Calculated properties

* Mn5Pt (Cmmm): PET-OMat-S (machine-learned potential) incompressibility 91 GPa
* HfNb2Se6 (P-31m): rVV10 incompressibility 41 GPa
* InAsO4 (I-4): SevenNet-0 (machine-learned potential) incompressibility 11 GPa
* LuZr3 (P-6m2): HSE06 incompressibility 80 GPa
* Mg2SrWO6 (C2/m): PET-MAD-S 1.6 (machine-learned potential) incompressibility 132 GPa
* CsInW2O8 (P-3m1): PBEsol incompressibility 27 GPa
* SnPbTi2O6 (I4mm): PET-OMAD-S (machine-learned potential) incompressibility 70 GPa
* NbCo2Cu (P4/mmm): HSE06 (remark: doubtful: a missing or small moment may come from starting with too little spin, or none) incompressibility 229 GPa
* AgAlSe2 (P42/m): PBEsol incompressibility 11 GPa
* Ba4SbTe2Cl (I4/mmm): PBEsol incompressibility 29 GPa
* Pd7Au (Fm-3m): PET-MAD-S 1.6 (machine-learned potential) incompressibility 161 GPa
* Mg3Zn3GeO8 (C2/m): rigid-ion Morse (force field) incompressibility 154 GPa
* Nb3TiCN2 (Immm): PBEsol incompressibility 268 GPa
* Y2Rh3Zn (R-3m): PET-MAD-S 1.6 (machine-learned potential) incompressibility 133 GPa
* CrFeCoPb (F-43m): PET-OMat-S (machine-learned potential) incompressibility 114 GPa
* LaTa2Ru3 (P4/mmm): PBEsol incompressibility 177 GPa